First-principles data

Compound, Symmetry, Case, Functional, Calculated bandgap energy [eV]
LaO₆Y₃, "R32, #155", "R3 configuration, 38% heteroatomic pairs", DFT (PBE), 4.28